Calculated properties

Q: What does DFT-r2SCAN give for a MnTiH(102) slab (space group P4/mmm, tetragonal)?
A: The work function φ is 3.9 eV.

Task: estimate the DFT-PBEsol result for a Fe5SiB2(102) slab (space group I4/mcm, tetragonal).
Answer: work function φ 4.9 eV